Calculations on SrSi6N8 (Imm2) (-3% uniaxial strain along [001]) with GGA-PBEsol yield an E_strain of 10.97 meV/atom and a σ_uniaxial (tensile > 0) of -9.717 GPa.
With GGA-PBE, we obtain for Pb4SSeTe2 (Pmm2) ((001)-plane biaxial strain: +1.6%, cell clamped out of plane) (remark: doubtful: the result may have an error that comes from the set-up or the analysis) an electron effective mass of 0.23 m_e.
With GGA-PBE, we obtain for Zr3Si3N8 (P-6) an electron effective mass of 0.47 m_e.
With SevenNet-0 (machine-learned potential), we obtain for BaSrDyTaO6 (F-43m) (remark: without LO-TO splitting) a highest phonon wavenumber at q = 0 (without LO–TO splitting) of 822 cm^-1.